DFT results

Within DFT-LDA, trigonal ordered ReSSe0.5Te0.5 (space group P3m1, trigonal) is found to have a density of states within about 0.2 eV of the Fermi level of 0.690 states/eV per atom.
tetragonal calcium silver gallium sulfide CaAg2GaS4 (space group I-42m, tetragonal) was studied in WC, where its density of states within about 0.2 eV of the Fermi level equals 0.300 states/eV per atom.